{"formula": "CdAs2", "sg": "No. 98", "xc": "r²SCAN+rVV10", "shear modulus G [GPa]": 22, "modulus of elasticity in tension [GPa]": 57}
{"formula": "Fm-3m BaF2(111) on F-43m InP(111)A, fit 3", "xc": "r²SCAN+rVV10 with HSE06 band edges", "valence band lineup (BaF2 measured from InP) [eV]": -5.49, "conduction band lineup (BaF2 measured from InP) [eV]": 1.96}